SrNi₅ in P6/mmm, at the lattice parameters of LaNi₅; r2SCAN+rVV10; magnetic moment 0.42 μB per atom
RuCo in C2/m, uniaxial [010] strain of +1.5%; PBE; magnetic moment 0.52 μB per atom
VPtTe₄ in P2/m, +4.5% shear, axes [100] and [010]; optB88-vdW; magnetic moment 0.27 μB per atom
BaMn2SnO6 in P4/mmm, at 6 GPa; PBEsol; magnetic moment 0.59 μB per atom
IrCoAl₂ in P4/mmm, uniaxial [100] strain of +0.8%; PBE; magnetic moment 0.06 μB per atom
Nb₃Fe₃Ga₂C₂ in P-4m2, at the lattice parameters of Cr₃Fe₃Ga₂C₂; PBE (remark: doubtful); magnetic moment 0.38 μB per atom
Na₂Ti₃Cl₈ in R-3m; LDA; magnetic moment 0.47 μB per atom
TiReFeIr in P4mm, at the lattice parameters of TiReFeCo; PBE; magnetic moment 0.42 μB per atom